We ran r²SCAN with semicore states on an O atom (bonded to 2 In, 1 Ga and 1 Zn at 1.87 to 2.27 Å) in low-density a-InGaZnO<sub>4</sub> model with ρ = 5.24 g·cm⁻³ (pristine, quenched model 4) (remark: such values missed their lab check; a learned potential made the glass) and found that its quadrupole coupling C_Q of ¹⁷O is -3.08 MHz.